Calculated properties

Crystal, Symmetry, Theory, K0 [GPa]
MgTi3Pd12, P4/mmm, r²SCAN, 177
calcium rhodium palladium carbide CaRh2PdC, "P4/mmm, #123", r²SCAN, 172